First-principles data

Crystal  Space group  Case  Theory  Result
In2Mg2Te5  #164  temperature: 300, mass of: In, mass: 69.7  Boltzmann equation in r2SCAN+rVV10, with In's mass set to 69.7  coherence fraction κC/(κP + κC) at room temperature from r2SCAN BTE calculations with one element's mass modified 7.75 %; 4-phonon to total scattering rate ratio τ_4ph⁻¹/τ_tot⁻¹ for heat-carrying modes with one element's mass rescaled (phonon BTE, r2SCAN, 300 K) 16.4 %; phonon MFP at 50% κL accumulation at room temperature from the r2SCAN BTE with the atomic mass of one element modified 16.1 nm; r2SCAN phonon thermal conductivity in the a direction at room temperature from Boltzmann transport theory with one element's mass artificially altered 2.11 W/mK; phonon thermal conductivity along the b axis at room temperature from r²SCAN Boltzmann transport calculations with the mass of one atomic species modified 2.11 W/mK; lattice thermal conductivity along the c axis at room temperature (BTE, r2SCAN, one element's mass modified) 0.62 W/mK
InMg2BiN4  #31  -  hybrid DFT (HSE06)  aa component of the lattice thermal conductivity tensor at room temperature (phonon Boltzmann equation, DFT-HSE06) 58.72 W/mK; κL along b at room temperature (BTE, HSE06) 34.75 W/mK; lattice part of the thermal conductivity parallel to c at room temperature (Boltzmann transport theory, HSE06 hybrid DFT) 41.36 W/mK; phonon mean free path at which the normalized cumulative κL reaches 0.5 (BTE with HSE06, T = 300 K) 305.1 nm; isotopically pure mean κL at room temperature (HSE06, BTE) 45.86 W/mK; HSE06-BTE ratio of four-phonon to total scattering for heat-conducting modes at room temperature 3.9 %